| Compound | Symmetry | Case | Functional | net magnetic moment μ [μB per atom] |
|---|---|---|---|---|
| Ni2AgCu5 | C2/m | +2% uniaxial strain along [001] | GGA-PBEsol | 0.0 |
| Ca2RuBiO6 | Fm-3m | - | HSE06 hybrid DFT | 0.3 |